Computed values

[TASK on r2SCAN geometries] 3C-SiC (F-43m) with P on 3.12% of the C sites (1.5×10²¹ cm⁻³), periodic array of neutral dopants, at the undoped r2SCAN lattice, no spin-orbit coupling (remark: the same calculation in HSE06 missed its lab check): theoretical Δ(E_C − E_V) on doping for the host-like band edges = -0.139 eV
[a collision-limit estimate on PBE0-D3(BJ)] the gas-phase reaction NbF3 → NbF2 + F (remark: not checked against measurements; a ground state's spin is unsure): log10 of the upper-bound first-order rate constant (s⁻¹) in the high-pressure limit at 200 °C = -43.5, log10 of the upper-bound first-order rate constant (s⁻¹) in the high-pressure limit at 300 °C = -33.1, log10 of the upper-bound first-order rate constant (s⁻¹) in the high-pressure limit at 400 °C = -25.8
[rev-vdW-DF2] CF3COOH adsorbate on the clean (110) surface of tungsten, adsorbed without dissociation, 0.88/nm² (remark: the same calculation in r2SCAN+rVV10 missed its lab check): adsorption energy E_ads (negative = exothermic) = -2.17 eV
[r2SCAN-D4//ωB97X-D3(BJ)] gas-phase dissociative ionization e⁻ + CuH(vtms) → Cu(vtms)⁺ (rearranged) + H + 2 e⁻, vtms: vinyltrimethylsilane (remark: not checked against measurements): 0 K thermochemical limit for the reaction = 9.15 eV
[rev-vdW-DF2] substitutional Hf at the Ni site 0.5 Å below the Ni/Si-terminated NiSi(111) surface, b < a < c setting (remark: this method missed its lab check on pure metals; metastable, as a structure with a displaced host atom lies lower; reference state: metastable, as a structure with a displaced host atom lies lower): segregation energy relative to the equivalent site 4.0 Å below the surface (negative if this site is favored) = -1.58 eV
[LAK on r2SCAN geometries] amorphous multicomponent oxide with In, Ga and Zn cations in a mole ratio of 1:1:4, O atom (bonded to 4 Zn; 3.60 Å from the defect) at interstitial H (charge +1; as a hydroxyl; nearest metals Ga at 2.5 Å, Zn at 2.5 Å, Zn at 2.5 Å, Zn at 2.6 Å and Zn at 2.9 Å) (remark: such values missed their lab check; a learned potential made the glass): ¹⁷O QCC (C_Q) = 1.25 MHz
[RPBE ΔSCF on r2SCAN+rVV10 geometries] bare, unpassivated (110) RuAl, surface Ru atom (bonded to 6 Al and 4 Ru, and to C of the adsorbate; 0.1 Å above the adsorbate-free surface's top heavy atom) beside intact adsorbed CF3, at a coverage of 1.00/nm² (remark: its lab check passed, but had no case like this; its calibration, in a metal, may not carry over; at best metastable, as a reacted form is lower): binding energy E_b of the ruthenium 3d5/2 level with respect to the Fermi energy after calibration to one experimental line = 279.01 eV
[B2GP-PLYP-D3(BJ)//ωB97X-D3(BJ)] gaseous InHBr, name: bromohydridoindium (remark: not checked against measurements): IE_v = 8.24 eV, IP_ad = 7.24 eV, electron affinity (vertical) = 1.71 eV, electron affinity E(optimized neutral) − E(optimized anion) = 2.22 eV, VDE of the anion = 2.51 eV